Computed values

crystal & space group & system & method & remark & result \\
\hline
amorphous InGaZnO4 quenched at 3 K/ps & - & Ga atom (bonded to 4 O; 2.49 Å from the defect) at interstitial H (charge -1; as H on metal; nearest metals Ga at 1.7 Å, Zn at 1.8 Å, Ga at 2.5 Å, In at 2.9 Å and In at 3.2 Å) & LAK on r²SCAN geometries & such values missed their lab check; a learned potential made the glass; usually not the lowest form at this charge & ⁷¹Ga quadrupolar coupling constant C_Q -19.5 MHz \\
bare (110) face of molybdenum & - & reaction HfCl4 → HfCl3* + Cl* at a full inhibitor layer of pyridine (bound by pyridine → C5H4N* + ½ H2; 4.6 per nm²), less one molecule per cell,, 1.54 nm² surface unit cell & optB88-vdW//r²SCAN+rVV10 & not checked against measurements; an unconfirmed saddle; the inhibitors move aside, over an unknown barrier & saddle-point energy relative to the isolated reactants -0.80 eV; ΔE‡ (from the adsorbed state) 0.54 eV; ΔE_TS = E_TS(with inhibitor) − E_TS(without inhibitor), best site on each surface 1.96 eV \\
oxygen vacancy near the Si4O5N2/Si(001) interface & - & 4.8 Å into the amorphous Si4O5N2 from interface 2, site bonded to 2 Si, E_F at the VBM of Si, vs. O2 molecules & HISS & one site in one model; not checked against measurements & formation energy for a defect charge of 0 6.02 eV \\
O-site N dopant in amorphous InGaZnO (In/Ga/Zn = 1/1/2) & - & nearest neighbors of the original O atom: In (2.04 Å), Zn (2.07 Å), Zn (2.10 Å), In (2.17 Å) & HSE06 & a learned potential made the glass; not checked against measurements, and a related check on crystals missed; one site in one model & transition level (+/−) above E_v 1.71 eV \\
Ni5Al3 & Cmmm & geometry optimized at the r²SCAN level, axis convention c < a < b & r²SCAN & - & average carrier speed at the Fermi level 4.26 ×10⁵ m/s \\
Ni3Sn & Pmmn & geometry optimized at the r²SCAN level, axis convention a < c < b & PBEsol + Boltzmann transport with a constant relaxation time & the same calculation in r2SCAN missed its lab check on Hall coefficients for a constant mean free path; the mean Hall coefficient's sign depends on the scattering that is assumed & ordinary low-field Hall coefficient R_H for B ∥ a at 295 K (negative for electrons) 0.171 ×10⁻¹⁰ m³/C; initial slope dρ_H/dB of the ordinary Hall resistivity for B ∥ b at 295 K (negative if electron-like) -0.277 ×10⁻¹⁰ m³/C; normal Hall coefficient at 295 K in a weak magnetic field parallel to c (negative for n-type conduction) 0.447 ×10⁻¹⁰ m³/C; ordinary Hall coefficient R_0 in the weak-field limit at 295 K, averaged over directions (negative for electron-like carriers) 0.114 ×10⁻¹⁰ m³/C \\
vacancy-compensated antipolar Pbca-Hf0.5Zr0.5O2 (6.25 cation% La, 3.12 cation% Ti, 1.56% of O sites vacant) & - & 0 GPa, Zr15Hf14La2TiO63 quasirandom supercell, single configuration & HSE06 on r²SCAN+rVV10 geometries & not checked against measurements & computed E_gap (counting any defect levels) 4.7 eV \\
amorphous In-Zn oxide (In:Zn = 2:1) & - & O atom (bonded to 3 In and 1 Zn; 2.73 Å from the defect) at an O vacancy (charge +2; the missing O was bonded to 3 In; nearest metals In at 2.1 Å, In at 2.6 Å, In at 3.4 Å, In at 3.5 Å and In at 3.5 Å) & r²SCAN & such values missed their lab check; a learned potential made the glass & ¹⁷O NMR quadrupolar coupling parameter C_Q -2.96 MHz; quadrupolar asymmetry 0.57 \\
Zn-Ta co-doped wurtzite AlN with 4.17% Zn and 2.08% Ta on the cation sites & - & cell and ions relaxed to zero stress, one Al45Zn2TaN48 SQS cell, single ferroelectric domain & r²SCAN & the same calculation in r2SCAN+rVV10 missed its lab check & d33 5.4 pm/V; d31 -2.2 pm/V; d15 -2.5 pm/V; thin-film piezoelectric coefficient d33,f along c, substrate-clamped 4.13 pm/V \\
C adatom on bare TiN(111), Ti-terminated & - & - & RPBE & not checked against measurements; the slab's magnetism may be an artefact & atomic adsorption energy with respect to the isolated atom (negative means binding) -7.336 eV \\
aqueous cleavage of the Si-N bond of Si(NHSiH3)2F-NHSiH3 (a cluster model of silicon nitride) by water (helped by NH4⁺) & - & 3 added explicit waters, c(etchant) = 1 mol/L, along the associative path & PBE0-D3(BJ)/SMD//B3LYP-D4 & this method missed its lab check & free-energy difference at 25 °C (fifth intermediate, an adduct, minus separated reactants) 20.6 kJ/mol; free energy of the Si–N bond-breaking transition state TS4 relative to the isolated reactants at 25 °C 25.1 kJ/mol; ΔG_PC relative to isolated reactants (T = 25 °C) -10.2 kJ/mol \\
β-Si3N4 & P63/m & Mg on Si's site, charge -1, spin 1/2, about Cs symmetry, nucleus: Si with 4 N at 1.73 Å, 4.17 Å from the atom with the most spin, mean of 2 alike & PBEsol on HSE06 geometries & - & spin density integrated over the atom's Voronoi cell 0.000 electrons \\
hydroxylated monoclinic HfO2(-111) slab carrying 2.3 bridging and 2.3 terminal OH groups per square nanometer & - & band of the symmetric C-H stretch of CH3 bonded to C (one mode per cell) at the reacting site after the step OH* + EtSH → SEt* + H2O, 1.3 nm² supercell & PBEsol & the product may have lower forms & average bond length for the stretching mode 1.104 angstrom \\
dissociative electron attachment to gas-phase NF2Cl yielding NF2⁻ + Cl & - & - & PBE0-D3(BJ)//ωB97X-D3(BJ) & not checked against measurements & 0 K thermochemical threshold energy 0.59 eV \\
gas-phase reaction CH2CHC(O)CHCHCCH → CH2CHCO + CHCHCCH & - & - & optB88-vdW//PBE0-D3(BJ) & not checked against measurements & ΔH_rxn at 298 K 381.5 kJ/mol \\
N DB with three Ga back bonds near the SiO$_{2}$/GaN interfaces on the polar faces & - & 0.8 Å into the GaN from interface 2, the N face, (000-1), of GaN against SiO2, total charge 0, reaction: N• + H2 → N-H + H & LC-ωPBE & one path at one site in one model; the reactants have a lower arrangement; not checked against measurements & initial-state energy, E_IS, with the lone neutral dangling bond and H2 in the gas phase as the energy zero 0.63 eV \\